{"formula": "YAlO3", "sg": "R32", "case": "+2.4% uniaxial strain along [1-100], other dimensions held", "xc": "MACE-MPA-0 (machine-learned potential)", "softest optical mode frequency at q = 0 (negative if unstable) [cm^-1]": 123.2}